First-principles data

[HSE06 hybrid DFT] CuPd2F11 (#72): calculated monolayer band gap = 0.42 eV